First-principles data

We ran HSE06 + SOC on electrons in AuIrSe2 [R-3m] and found that its highest power factor over relaxation time (300 K) is 16 ×10¹⁰ W/(m K² s), its highest power factor over relaxation time (600 K) is 45 ×10¹⁰ W/(m K² s) and its highest power factor over relaxation time (900 K) is 91 ×10¹⁰ W/(m K² s). We ran r²SCAN on LiSrC3O3N3 [C2/c] (remark: without LO-TO splitting) and found that its highest zone-center phonon is 1580 cm-1. We ran HSE06 on the O 1s core level of pyrochlore Y2Ru2O7 and found that its binding energy from the valence band top is 527.77 eV. When defect chalcopyrite HgGa2Te4 [I-4] is calculated with r2SCAN+rVV10, the highest phonon frequency is 225 cm-1, the highest longitudinal phonon frequency at gamma is 225 cm-1, the mean phonon frequency is 116 cm-1, the Debye temperature of the mean phonon frequency is 223 K, the widest phonon gap is 26 cm-1 and the zero point energy is 21.6 meV/atom.